First-principles data

r²SCAN+rVV10 predicts that dicobalt hexacarbonyl tert-butylacetylene adsorbed on bare Ru(0001) (coverage 0.63 × 10¹⁴ cm⁻², molecular state) (remark: partly dissociated, with a bond stretched by over 18%) has a shortest bond from adsorbate Co to surface Ru of 2.58 Å, a shortest bond from adsorbate C to surface Ru of 2.07 Å, a shortest bond from adsorbate O to surface Ru of 2.15 Å, a shortest bond from adsorbate H to surface Ru of 1.86 Å, a maximum adsorption-induced Co–C bond length change of 0.673 Å and a largest-magnitude change in Co-Co bond length on adsorption (signed) of 0.188 Å.